rev-vdW-DF2//r²SCAN+rVV10 predicts that tricarbonyl(cycloheptatriene)molybdenum adsorbed on a full inhibitor layer of butylphosphonic acid (bound by BuPO3H2 + OH* → PC4H10O3* + H2O; 3.4 per nm²), less one molecule per cell, on amorphous SiO2 surface with an OH density of 4.1 nm⁻² (surface cell area 1.45 nm²) (remark: not checked against measurements; one patch of a glass that a learned potential made; the slab has a lower form) has a molecular adsorption energy (negative if bound) of -0.58 eV.